Computed values

With r2SCAN, we obtain for Pd₆AlBi (P4/mmm, tetragonal) an average Bader volume of Pd of 16.8 Å³, an average Bader volume of Al of 7.5 Å³ and an average Bader volume of Bi of 18.4 Å³.